{"formula": "Rh (metallic rhodium)", "sg": "No. 194", "xc": "r2SCAN+rVV10", "average band velocity magnitude at E_F [10⁵ m/s]": 4.367}
{"formula": "NiAg2In", "sg": "No. 139", "case": "on the lattice of AuAg2In", "xc": "optB86b-vdW", "remark": "doubtful", "average band velocity magnitude at E_F [10⁵ m/s]": 7.276}
{"formula": "Ba2SrCa", "sg": "No. 216", "xc": "LAK", "remark": "doubtful", "average band velocity magnitude at E_F [10⁵ m/s]": 2.134}
{"formula": "TiIn", "sg": "No. 11", "xc": "rMS-RPBEl", "remark": "doubtful", "average band velocity magnitude at E_F [10⁵ m/s]": 2.376}
{"formula": "TaHfMoRh", "sg": "No. 99", "xc": "optB88-vdW", "remark": "doubtful", "average band velocity magnitude at E_F [10⁵ m/s]": 3.231}
{"formula": "Pd3Rh", "sg": "No. 221", "case": "on the lattice of Pd3Ag", "xc": "LDA+SOC", "remark": "doubtful", "average band velocity magnitude at E_F [10⁵ m/s]": 2.365}
{"formula": "Ti3Sn", "sg": "No. 221", "case": "-0.5% uniaxial strain along [111]", "xc": "vdW-DF-cx", "remark": "doubtful", "average band velocity magnitude at E_F [10⁵ m/s]": 1.903}
{"formula": "Sc2AgGa", "sg": "No. 123", "xc": "HSE06", "remark": "doubtful", "average band velocity magnitude at E_F [10⁵ m/s]": 4.558}
{"formula": "L10 AuCu", "sg": "No. 123", "xc": "revTPSS", "remark": "doubtful", "average band velocity magnitude at E_F [10⁵ m/s]": 9.688}
{"formula": "RuPt3", "sg": "Pmmm", "case": "on the lattice of RuIr3", "xc": "rSCAN", "remark": "doubtful", "average band velocity magnitude at E_F [10⁵ m/s]": 3.722}
{"formula": "Ba2CaAl", "sg": "P4/mmm", "case": "on the lattice of Sr2CaAl", "xc": "PBEsol+SOC", "remark": "doubtful", "average band velocity magnitude at E_F [10⁵ m/s]": 2.834}
{"formula": "CaZnGe2", "sg": "R-3m", "xc": "r2SCAN+D3(BJ)+SOC", "remark": "doubtful", "average band velocity magnitude at E_F [10⁵ m/s]": 5.338}